DFT results

formula; system; theory; remark; result
formation of [Sn(HO2)(OH)5]²⁻ from [Sn(OH)6]²⁻ and H2O2 in aqueous solution with release of H2O; ligand, in any protonation state: peroxide; ωB97M-V/SMD//B3LYP-D4 with 12 explicit outer waters; not checked against measurements, and ωB97M-V/SMD's mean absolute error on binding constants is 1.8 log units; "log10 of the equilibrium constant at 25 °C 2.5; standard Gibbs energy of reaction at 25 °C -14.5 kJ/mol"
solution equilibrium [MoO4]^2- + C2H5NO2 <=> [MoO3(C2H4NO2)(OH)]^2- with water as the solvent; ligand, in any protonation state: glycinate; LC-ωPBE-D3(BJ)/SMD//B3LYP-D4 with no outer waters; not checked against measurements, and ωB97M-V/SMD's mean absolute error on binding constants is 8.1 log units; log10 of the equilibrium constant at 25 °C -3.8